Calculated properties

1. Mn3Fe7Ni2Pd2 (space group P4mm, No. 99): SevenNet-0 (machine-learned potential) enthalpy of formation 0.00 eV per atom
2. MgYRh2Si2 (space group P-3m1): DFT (PBEsol) volume per atom 16.4 Å³/atom